DFT results

We ran DFT (r2SCAN) on SrAgAu₂Ge [Imm2] and found that its V/N is 22.2 Å³ per atom.
We ran DFT (r2SCAN) on V₃P₂ [P4/m] and found that its V/N is 13.1 Å³ per atom.
We ran DFT (r2SCAN) on CuNi4InSe8 [F-43m] and found that its V/N is 19.9 Å³ per atom.
We ran r²SCAN+U on K₄YNp₃O₁₂ [C2/m] and found that its V/N is 15.6 Å³ per atom.